Q: What does HSE06 give for Si replacing O (next to 1 Al and 2 W) in WAlO₄ [#65] (12.5% Si) (remark: doubtful: the average over energy may be far from the value at the Fermi level itself, and can even change the other way)?
A: The density of states within about 0.4 eV of the Fermi energy is 0.062 states/eV per atom.

Task: estimate the r²SCAN result for Sn replacing vanadium in scheelite ScVO₄ (1 in 10).
Answer: unit-cell parameter a 4.881 Å, lattice parameter c 10.61 Å, average distance from the impurity site to the 4 nearest atoms 1.967 Å and relative change in volume per atom 1.124 %